Li2InO2F in Pmmn, orthorhombic was studied in HSE06 hybrid DFT, where its calculated bandgap equals 4.31 eV.
FeCuZn in P4/nmm, tetragonal was studied in r2SCAN meta-GGA, where its mean atomic volume equals 12.3 Å3/atom.
Th6Mn23-type Hf6Co23 was studied in r2SCAN meta-GGA, where its rigidity modulus equals 93 GPa and its elastic modulus (E) equals 238 GPa.
Within PBEsol+DMFT at 600 K with a fixed double counting, Fe6GaSi in P4/mmm is found to have a magnetic-ion contribution to the states at the poorer edge of the DMFT gap (0 if there is no gap or a wide band sets it) of 0.00 % and a mean long-time local moment on iron in dynamical mean-field theory of 1.47 μ_B.